Simulation summary

## Ni6SiAs (P4/mmm)
r²SCAN results
mean Bader basin volume (Ni): 10.3 Å³
mean Bader basin volume (Si): 10.8 Å³
mean Bader basin volume (As): 13.8 Å³

## GaLaSb2 (C2221)
r2SCAN+rVV10 results
mean Bader basin volume (La): 23.1 Å³
mean Bader basin volume (Ga): 19.7 Å³
mean Bader basin volume (Sb): 33.7 Å³

## Ag5YS4 (Immm)
r²SCAN results
mean Bader basin volume (Ag): 20.6 Å³
mean Bader basin volume (Y): 14.4 Å³
mean Bader basin volume (S): 23.2 Å³

## FeBa3Sb2O9 (C2/m)
r2SCAN+U results
mean Bader basin volume (Ba): 21.4 Å³
mean Bader basin volume (Fe): 9.2 Å³
mean Bader basin volume (Sb): 9.0 Å³
mean Bader basin volume (O): 12.9 Å³

## YbPtP (P-6m2)
r²SCAN results
mean Bader basin volume (Yb): 15.0 Å³
mean Bader basin volume (Pt): 23.2 Å³
mean Bader basin volume (P): 19.2 Å³

## BiIn2CrO6 (R3)
r2SCAN+U results
mean Bader basin volume (Bi): 17.4 Å³
mean Bader basin volume (In): 12.1 Å³
mean Bader basin volume (Cr): 8.3 Å³
mean Bader basin volume (O): 13.1 Å³

## Al2Rh3Nb (P4/mmm)
r²SCAN results
mean Bader basin volume (Nb): 13.8 Å³
mean Bader basin volume (Rh): 20.2 Å³
mean Bader basin volume (Al): 4.9 Å³

## PtBaSb (P-6m2)
r2SCAN+rVV10 results
mean Bader basin volume (Ba): 27.2 Å³
mean Bader basin volume (Pt): 30.5 Å³
mean Bader basin volume (Sb): 30.3 Å³

## Hf2FeIr2CuGa2 (P-4m2)
r²SCAN results
mean Bader basin volume (Hf): 12.4 Å³
mean Bader basin volume (Fe): 13.0 Å³
mean Bader basin volume (Ir): 21.9 Å³
mean Bader basin volume (Cu): 13.2 Å³
mean Bader basin volume (Ga): 13.1 Å³

## CdZnTe2 (I-42d)
r2SCAN+rVV10 results
mean Bader basin volume (Cd): 24.2 Å³
mean Bader basin volume (Zn): 17.0 Å³
mean Bader basin volume (Te): 41.7 Å³

## SrRuAgP (P4/nmm)
r²SCAN results
mean Bader basin volume (Sr): 20.0 Å³
mean Bader basin volume (Ru): 16.7 Å³
mean Bader basin volume (Ag): 28.5 Å³
mean Bader basin volume (P): 22.0 Å³

## Be2Rb2Si2O7 (Pnn2)
r²SCAN results
mean Bader basin volume (Rb): 25.6 Å³
mean Bader basin volume (Be): 1.6 Å³
mean Bader basin volume (Si): 2.7 Å³
mean Bader basin volume (O): 18.6 Å³

## K6H2Cl3F (C2/m)
r2SCAN+rVV10 results
mean Bader basin volume (K): 21.9 Å³
mean Bader basin volume (H): 21.5 Å³
mean Bader basin volume (Cl): 36.6 Å³
mean Bader basin volume (F): 20.8 Å³

## Ba2YBi2 (Ibam)
r2SCAN+rVV10 results
mean Bader basin volume (Ba): 33.9 Å³
mean Bader basin volume (Y): 21.6 Å³
mean Bader basin volume (Bi): 61.8 Å³

## In3SbTe2 (Immm)
r2SCAN+rVV10 results
mean Bader basin volume (In): 22.6 Å³
mean Bader basin volume (Sb): 33.4 Å³
mean Bader basin volume (Te): 35.9 Å³

## CsRbS2 (Pnma)
r2SCAN+rVV10 results
mean Bader basin volume (Cs): 40.2 Å³
mean Bader basin volume (Rb): 29.3 Å³
mean Bader basin volume (S): 35.3 Å³

## Pt5Mg6 (Cmmm)
r²SCAN results
mean Bader basin volume (Mg): 5.6 Å³
mean Bader basin volume (Pt): 30.0 Å³

## CdO (P3m1)
r²SCAN results
mean Bader basin volume (Cd): 17.7 Å³
mean Bader basin volume (O): 14.9 Å³

## Pd2Ni2Ti2HfAs4 (Pm)
r²SCAN results
mean Bader basin volume (Hf): 13.2 Å³
mean Bader basin volume (Ti): 10.5 Å³
mean Bader basin volume (Ni): 12.4 Å³
mean Bader basin volume (Pd): 18.0 Å³
mean Bader basin volume (As): 20.3 Å³

## CaY2O2 (I4/mmm)
r2SCAN+rVV10 results
mean Bader basin volume (Ca): 29.1 Å³
mean Bader basin volume (Y): 35.4 Å³
mean Bader basin volume (O): 15.1 Å³

## CaTi2O4 (I41/a)
r2SCAN+U results
mean Bader basin volume (Ca): 13.2 Å³
mean Bader basin volume (Ti): 8.5 Å³
mean Bader basin volume (O): 14.6 Å³

## CdClF (R-3m)
r2SCAN+rVV10 results
mean Bader basin volume (Cd): 14.8 Å³
mean Bader basin volume (Cl): 28.6 Å³
mean Bader basin volume (F): 12.8 Å³

## ZnVY2N (P4/mmm)
r²SCAN results
mean Bader basin volume (Y): 16.2 Å³
mean Bader basin volume (V): 18.2 Å³
mean Bader basin volume (Zn): 28.9 Å³
mean Bader basin volume (N): 13.8 Å³

## GaRh3Ca2 (R-3m)
r²SCAN results
mean Bader basin volume (Ca): 12.8 Å³
mean Bader basin volume (Rh): 21.6 Å³
mean Bader basin volume (Ga): 15.5 Å³